DFT results

Crystal  Case  Theory  Remark  Result
gaseous PdMe⁺  singlet, cation of: methylpalladium  ωB97X-D3(BJ)  -  zero-point vibrational energy 0.954 eV; lowest harmonic vibrational frequency 570 cm^-1; maximum harmonic wavenumber ν̃_max 3166 cm^-1
gaseous BiH⁻  doublet, anion of: bismuth monohydride  ωB97X-D3(BJ)  -  zero-point vibrational energy 0.107 eV; vibrational wavenumber in the harmonic approximation 1720 cm^-1
gaseous Me2C=CH2⁺  doublet, cation of: isobutene  ωB97X-D3(BJ)  -  zero-point vibrational energy 2.873 eV
gaseous SiClBrI2⁺  doublet, rearranged, cation of: bromochlorodiiodosilane  ωB97X-D3(BJ)  -  zero-point vibrational energy 0.147 eV; lowest harmonic vibrational frequency 71 cm^-1; maximum harmonic wavenumber ν̃_max 665 cm^-1
gaseous TaOBr  name: bromooxotantalum  ωB97X-D3(BJ)  a ground state's spin is unsure  zero-point vibrational energy 0.090 eV
gaseous In(EtCp)Me⁺  singlet, cation of: (ethylcyclopentadienyl)(methyl)indium  ωB97X-D3(BJ)  -  zero-point vibrational energy 4.832 eV
gaseous CoO⁺  quintet, cation of: cobalt monoxide  ωB97X-D3(BJ)  -  zero-point vibrational energy 0.047 eV; vibrational wavenumber in the harmonic approximation 762 cm^-1
gaseous AgCl(N2)⁺  doublet, cation of: chloro(dinitrogen)silver  ωB97X-D3(BJ)  -  zero-point vibrational energy 0.211 eV; lowest harmonic vibrational frequency 34 cm^-1; maximum harmonic wavenumber ν̃_max 2515 cm^-1